First-principles data

- PdGeS (Pca21), +1.5% equibiaxial strain in (010): optPBE-vdW E_strained − E_unstrained 5.160 meV atom⁻¹, average in-plane stress (σ_xx + σ_yy)/2 (tensile > 0) 3.106 GPa
- Cd2InSbO6 (R3): r2SCAN+D3(BJ) electron effective mass 0.19 m_e
- CoRuCu10 (Pm): r2SCAN mean density of states in a window of roughly ±0.4 eV centred on E_F 0.515 states/eV per atom, DOS spin polarization near E_F -22.53 %
- Cd3SnSe2Te2 (P4mm): MS0 (remark: doubtful: it includes the strain energy of another functional's geometry) enthalpy of formation -0.3 eV per atom
- VRhCoPt (Pmmm): PBEsol magnetization M 0.1 Bohr magnetons per atom
- Zr5Sb4 (P63/mcm): PBEsol mean density of states in a window of roughly ±0.4 eV centred on E_F 0.590 states/eV per atom
- trizinc diantimonide (C2/m), +2.4% equibiaxial strain in (010): PET-MAD-S 1.6 (machine-learned potential) E_strained − E_unstrained 6.883 meV atom⁻¹, average in-plane stress (σ_xx + σ_yy)/2 (tensile > 0) 1.736 GPa
- PtOF3 (C2/m), on the lattice of NiOF3: HSE06 calculated band gap E_g 0.0 eV
- CaAg2SnS4 (I-42m): PBEsol electron effective mass 0.20 m_e
- potassium hexafluoroiodate (R-3m): HSE06 optical absorption threshold at 10 per micron 5.045 eV, optical reflectivity at a wavelength of 589 nm 5.677 %, 589 nm refractive index 1.626, Im(ñ) at 589 nm 0.000, 193 nm refractive index 0.353, Im(ñ) at 193 nm 0.196
- TaAlSi (P3112): PET-OMat-S (machine-learned potential) C44 60.84 GPa, Poisson's ratio (Voigt–Reuss–Hill average) 0.261, polycrystalline longitudinal elastic wave velocity v_l 5.705 km s⁻¹, polycrystalline transverse sound velocity 3.246 km s⁻¹, Debye temperature from elastic constants 429.9 K
- Ni2W2Si3Ge (P4mm), +1.5% shear strain between [100] and [001]: optB88-vdW mean density of states in a window of roughly ±0.2 eV centred on E_F 0.753 states/eV per atom
- Li2RhGa (F-43m), +2.4% biaxial strain in the (001) plane: PBEsol theoretical density 5.785 g/cm^3, average nearest-neighbor distance ⟨d_NN⟩ 2.592 angstrom, minimum first-shell distance around Li 2.592 angstrom, distance from lithium to the furthest atom in its first coordination sphere 2.592 angstrom, strain perpendicular to the (001) plane -2.799 %
- CdBe3S3Se (Amm2): r2SCAN theoretical density 3.662 g/cm^3, average nearest-neighbor distance ⟨d_NN⟩ 2.213 angstrom, a-axis length 3.626 angstrom, length of lattice vector b 7.463 angstrom, unit-cell parameter c 10.54 angstrom, mean bond length between the Be site and its 4 nearest neighbours 2.206 angstrom
- Sc3P2Bi (P63/mmc), [0001] axis strained by -4.5%, remaining dimensions unchanged: TM (remark: doubtful: the average over energy may be far from the value at the Fermi level itself, and can even change the other way) mean density of states in a window of roughly ±0.4 eV centred on E_F 0.360 states/eV per atom
- ordered Ta1.5Nb1.5In (I4mm): SOGGA enthalpy of formation 0.0 eV per atom
- AgCu (R-3m): MACE-MPA-0 (machine-learned potential) shear modulus (VRH average) 34.65 GPa, E_VRH 93.49 GPa, C11 163.5 GPa, C12 81.18 GPa, C13 67.88 GPa, C33 167.5 GPa
- BaPrAlO4 (Cmcm): r2SCAN enthalpy of formation -3.4 eV per atom
- Pb2Hg2SeTe3 (P-4m2): HSE06 (remark: doubtful: two programs disagree under PBEsol) electron effective mass 0.91 m_e
- Ti2PtCuAl2 (P-6m2), [1-100] axis strained uniaxially by -1.6%: CHGNet 0.3.0 (machine-learned potential) atomic volume 15 Å³ per atom
- Hf2WAl2Ga (C2/m): r2SCAN atomic volume 17 Å³ per atom
- SrPbPBr (Pmm2): rVV10 enthalpy of formation -0.9 eV per atom
- La5InSe4 (I4/m), [110] axis strained uniaxially by -1%: r2SCAN atomic volume 30 Å³ per atom
- SnPtS4 (P-4m2), [001] axis strained uniaxially by +1%: HSE06 atomic volume 22 Å³ per atom